formula & space group & case & functional & ionization potential [eV] \\
\hline
marrite (AgPbAsS3) & - & (001) face, 10.9 Å film & rev-vdW-DF2 & 5.60 \\
AuSnSbTe3(010) surface & P21/m, No. 11 & 8.6 Å film & HISS & 5.13 \\
ZnPo(110) surface & F-43m, No. 216 & 20.0 Å film & HSE06 hybrid DFT & 5.11 \\
K2CdGeSe4 & I-4 & (100) surface, 11.3 Å film & HISS & 6.27 \\